DFT results

rev-vdW-DF2 run on α-cristobalite SiO2(101) slab bearing 4.9 single silanols (≡Si-OH) per square nanometer of surface, band of the torsion of OH bonded to Si (2 modes per cell) at the reacting site before the step O-HfCl3* + glycol → O-HfCl2(OCH2CH2OH)* + HCl (earlier: HfCl4 binds at O-H and loses Cl as HCl), 1.6 nm² cell (remark: such values missed their lab check in r2SCAN+rVV10; less sure, as it couples to atoms that were held) finished: harmonic vibrational frequency (intensity-weighted average) = 501 cm-1
rev-vdW-DF2 run on OH-terminated amorphous InGaZnO4 (6.9 OH nm⁻²), band of the bend of OH bonded to Ga and In (the highest in wavenumber of 4 such; one mode per cell) at the reacting site before the step O-H* + MoO2Cl2 → O-MoO2Cl* + HCl, 1.2 nm² cell (remark: such values missed their lab check in r2SCAN+rVV10; one small patch, and a learned potential made the glass) finished: vibrational frequency in the harmonic approximation = 1042 cm-1
r²SCAN+rVV10 run on Si(100)-(2×1) surface made up of H–Si–Si–NH2 dimers with all NH2 groups on one side of the row, band of the rock of CH3 bonded to N (mixed with the rock of CH3 bonded to C; rock of CH2 bonded to C and N; the higher in wavenumber of 2 such; 3 modes per cell) at the reacting site after the step N-H* + Hf(NEtMe)4 → N-Hf(NEtMe)3* + HNEtMe, 1.2 nm² cell (remark: the product may have lower forms) finished: harmonic vibrational frequency (intensity-weighted average) = 1221 cm-1